Simulation summary

compound; case; functional; remark; ΔW_sep per solute atom (Rice-Wang), as-cleaved solute site, negative for embrittlement [eV]
Ir at the Σ5 (310)[001] symmetric tilt grain boundary in bcc Mo; one solute atom per 0.78 nm²; RPBE; only its sign in r2SCAN was checked against measurements; -0.30